Computed values

Within MACE-MPA-0 (machine-learned potential), LuCoGa5 (P4/mmm) is found to have a ΔEf of -0.5 eV/atom.

C24H12Cl6 (P-1) was studied in SevenNet-l3i5 (machine-learned potential) (remark: doubtful: it includes the strain energy of another functional's geometry), where its ΔEf equals 0.0 eV/atom.

Within PET-OMat-S (machine-learned potential), RbBiS2 (R-3m) is found to have a ΔEf of -0.8 eV/atom.

Within SCAN, Hf5Bi4 (I4/m, #87) (remark: doubtful: it includes the strain energy of another functional's geometry) is found to have a ΔEf of -0.2 eV/atom.

Within GGA-PBEsol, Li2LuMnSe4 (P2/m, #10) is found to have a ΔEf of -1.1 eV/atom.

TlIrS2 (P6_3/mmc, #194) was studied in DFT-LDA, where its ΔEf equals -0.5 eV/atom.

Within MACE-MPA-0 (machine-learned potential), Fe8GaN4 (I4/m) is found to have a ΔEf of 0.0 eV/atom.

Within WC, FeAl (Pm-3m) (remark: doubtful: it includes the strain energy of another functional's geometry) is found to have a ΔEf of -0.3 eV/atom. As measured, it has a formation enthalpy of -51.1 kJ/mol (298 K).